We ran r²SCAN+rVV10 on Cu2MgSiTe3S (Cm, no. 8) and found that its density ρ is 4.97 g cm⁻³, its energy above the convex hull of competing phases is 88 meV/atom and its E_coh is 3.59 eV/atom.